First-principles data

1. In3As2Sb (space group P3m1), Sn substituting for Sb, 1 in 4: DFT (r2SCAN) ΔE_sub 0.82 eV